Computed values

Na<sub>3</sub>FeP<sub>2</sub>O<sub>8</sub> (C2/c) by PBE+U => V/N 11.8 Å3/atom
Rb3NaNi2F8 (P-3m1) by r2SCAN => net spin moment 0.29 Bohr magnetons per atom
312 MAX phase Ti<sub>3</sub>C<sub>2</sub>Ge, -2% strain applied along the [1-100] axis by PET-OMAD-S (machine-learned potential) => elastic strain energy 4.236 meV atom⁻¹, σ<sub>uniaxial</sub> (tensile > 0) -5.710 GPa
Mg<sub>3</sub>CdS<sub>4</sub> (P-43m), biaxially strained by -4.5% in the (111) plane by PBEsol => harmonic mean of the directional hole effective masses 0.576 m0, elastic strain energy 31.08 meV atom⁻¹, average in-plane stress (σ<sub>xx</sub> + σ<sub>yy</sub>)/2 (tensile > 0) -4.845 GPa